DFT results

Task: estimate the GGA-PBEsol result for the band of the rock of CH3 bonded to Si (mixed with the antisymmetric Si-C stretch of CH3 bonded to Si; the 2nd highest in wavenumber of 3 such; 2 modes per cell) at the reacting site before the step O-SiMe3* + SiH2Cl2 → O-SiH2Cl* + SiMe3Cl (earlier: SiMe3(NMe2) binds at O-H and loses NMe2 as HNMe2) on α-cristobalite SiO2(101) with 4.9 single silanols per nm² (1.6 nm² cell) (remark: such values missed their lab check in r2SCAN+rVV10).
Answer: ω_harm (intensity-weighted mean) 739 1/cm

Task: estimate the r2SCAN+rVV10 result for a gain peak (mostly the symmetric C-H stretch of CH3 bonded to Si) in the infrared difference spectrum (after less before, reacting groups only, field normal to the surface, 20 cm-1 line width) of the step SiMe3(NMe2) → SiMe3* + NMe2* on uncovered InP(110) (1.5 nm² cell) (remark: not checked against measurements; the product may have lower forms).
Answer: IR intensity gained per cell (single-line equivalent at equal height) 2.2 km/mol

Q: What does r2SCAN on HSE06 geometries give for the (Y_Al + Ga_Al) complex in sapphire (Al2O3) (charge +1, spin 1/2, about C1 symmetry, nucleus: Y with 8 O at 2.07 to 3.07 Å, part of the defect, 4.24 Å from the atom with the most spin)?
A: The net unpaired spin inside the atomic Voronoi polyhedron is 0.006 electrons.

Q: What does PBEsol on r2SCAN+rVV10 geometries give for the Au/o-Hf0.5Zr0.5O2/Au stack in short circuit ((001)-oriented Pca2_1 film, (111)-oriented metal) (8 cation planes thick, ordered alloy, fcc Au strained to fit the film, abrupt single-domain model, polarization counted from cubic fluorite) (remark: the same calculation in HSE06 missed its lab check; an electrode reconstructed)?
A: The hole SBH at the interface on the head side of the polarization vector is 1.40 eV.

Task: estimate the HSE result for interstitial Zn in diamond-cubic Ge (space group Fd-3m) (at the measured lattice, charge +1, spin 1/2, about Td symmetry, nucleus: Ge with 4 Ge at 2.44 to 2.45 Å, 4.71 Å from the atom with the most spin, mean of 12 alike) (remark: probably depends on the cell's size; the isotropic part lacks core polarization).
Answer: germanium-73 hyperfine tensor eigenvalue closest to zero -2.86 MHz, intermediate-magnitude principal value of the ⁷³Ge hyperfine tensor -2.90 MHz and ⁷³Ge A-tensor eigenvalue of largest magnitude -4.06 MHz

Task: estimate the r2SCAN-D4//ωB97X-D3(BJ) result for Si(CH3)3(N(CH3)2) + HBr → SiBr(CH3)2(N(CH3)2) + CH4 (gas phase).
Answer: enthalpy of reaction at 298 K -122.9 kJ/mol

Q: What does PBEsol on rescaled r2SCAN geometries give for a free-standing 2.12 nm thick (001) film of Al3Os2 (space group I4/mmm) (15 atomic layers, both faces Al-terminated and cut 1.26 Å above the next Os layer, 300 K, current along [110]) (remark: not checked against measurements)?
A: The conductance per unit width in the ballistic limit (Fermi energy shifted by -0.2 eV) is 20.7 G₀/nm, the conductance per unit width in the ballistic limit (Fermi energy shifted by -0.1 eV) is 16.7 G₀/nm, the conductance per unit width in the ballistic limit (Fermi energy shifted by +0.1 eV) is 13.0 G₀/nm and the conductance per unit width in the ballistic limit (Fermi energy shifted by +0.2 eV) is 11.6 G₀/nm.

Q: What does rev-vdW-DF2 give for an ordered monolayer of the thiol C11H24OS (R-SH → RS* + H*, R = 11-hydroxyundecyl, H* on a surface anion) on bare AlN(10-10) (2.59 molecules per nm², 2 per cell)?
A: The gauche defect count of the molecular tails is 0 per cell, the ⟨N_bonds⟩ (molecule–surface) is 2 per molecule and the mean bonding distance between sulfur in the molecule and aluminum in the surface is 2.49 angstrom.

Q: What does HSE06 on r2SCAN geometries give for 3C-SiC (F-43m) with V on 3.12% of the Si sites (1.5×10²¹ cm⁻³) (periodic array of neutral dopants, at the undoped r2SCAN lattice, site symmetry -42m, no spin-orbit coupling) (remark: not checked against measurements; another form is close in energy, and other methods may prefer it)?
A: The mean energy of the lowest V d majority-channel level in the conduction band above the VB edge is 3.05 eV, the bottom of the lowest V d level in the majority-spin channel of the conduction band, relative to the valence band maximum is 2.90 eV, the E_top − E_VBM of the lowest majority-spin V d resonance in the conduction band is 3.24 eV, the filling fraction of the lowest majority-spin V d level resonant with the conduction band is 0.0 % and the V site-projected fraction of the lowest majority-channel V d-like CB state is 54 %.

Q: What does DFT-LDA give for zinc blende ZnO with Li on 16.7% of the cation sites and Y on 16.7% of the cation sites (stress-free, one quasi-random Zn32Li8Y8O48 cell) (remark: not checked against measurements)?
A: The total energy relative to the wurtzite structure is 35.4 meV per formula unit.

Task: estimate the r²SCAN result for near-interface V_Ga, fully strained (pseudomorphic) In0.5Ga0.5As on InP(001) (2.3 Å into the In0.5Ga0.5As from interface 1, at a site bonded to 4 As) (remark: one site in one model; a metastable level in HSE06; the defect moves or rebonds away from this site; not converged with the cell's size; the same calculation in HSE06 missed its lab check).
Answer: Fermi level position above the In0.5Ga0.5As VBM where the stable charge state changes between -1 and -2 0.09 eV

Q: What does HSE give for an O vacancy near the interface of SiO2 on Si(001) (model 3) (4.2 Å into the amorphous SiO2 from interface 1, at a site bonded to 2 Si) (remark: one site in one model; one charge is only metastable; this method missed its lab check)?
A: The vertical charge transition level above the Si VBM (charge +2 → +1) is 0.97 eV, the relaxation energy after the vertical transition from charge +2 to +1 is 1.60 eV and the 1D configuration coordinate offset ΔQ, charge states +2/+1 is 2.9 amu^½ Å.